DFT results

| Crystal | Symmetry | Method | Remark | Result |
|---|---|---|---|---|
| LuZrMnB6 | P6mm | DFT-r2SCAN | - | enthalpy of formation -0.71 eV per atom |
| tetragonal CaNiAu5As3 (calcium nickel gold arsenide) | I4mm | DFT-r2SCAN | - | net magnetic moment μ 0.00 μB/atom |
| triclinic RuIrO3 (ruthenium iridium oxide) | P-1 | DFT-r2SCAN | - | enthalpy of formation -0.93 eV per atom |
| tetragonal Mn3RuN (manganese ruthenium nitride) | P-4m2 | DFT-PBEsol | - | density 8.76 g/cm³; decomposition energy (negative if stable) 98 meV/atom; N(E_F) 0.91 per eV per atom |
| monoclinic Co2Ni4B (cobalt nickel boride) | P2/c | DFT-r2SCAN | the magnetic order is undecided | maximum magnetic moment on an individual atom 2.01 μ_B; magnetisation μ_0M 0.85 T; spin polarization ratio at the Fermi energy (absolute value) 54 %; magnetic energy difference ΔE = E_other − E_FM (lowest-energy other order) 0.0 meV per magnetic atom |
| Pb3S | P4/nmm | PET-MAD, harmonic, on a structure that the potential relaxed and DFT didn't | - | minimum optical mode frequency at Γ from a machine-learning force field (MLFF, imaginary modes negative) -1 cm-1; ω_max(Γ) (MLIP, no LO-TO splitting) 235 cm-1; lowest phonon frequency at cell-doubling wavevectors from a machine-learning potential (negative if imaginary) -23 cm-1; largest imaginary phonon frequency from a machine-learning potential (given as negative, 0 if none) -23 cm-1; MLIP maximum phonon frequency 236 cm-1 |
| cubic AgFe5O8 (silver iron oxide) | P4_332 | r2SCAN+U | - | cell volume per atom 11.1 Å³ per atom |
| tetragonal Mg2MnRuN4 (magnesium manganese ruthenium nitride) | I-4 | DFT-r2SCAN | - | enthalpy of formation -0.40 eV per atom |
| orthorhombic caustic soda | Pbcm | DFT-r2SCAN | - | shear elastic modulus 27 GPa; Young's modulus E 66 GPa |
| monoclinic AlSn2Se5F | C2/m | r2SCAN+rVV10 | - | density 5.29 g/cm³; decomposition energy (negative if stable) 44 meV/atom; cohesive energy 3.80 eV per atom |
| PON | I212121 | DFT-HSE06 | - | calculated E_gap 6.74 eV |
| Y3TiO6 | R-3 | r2SCAN+U | - | enthalpy of formation -3.77 eV per atom |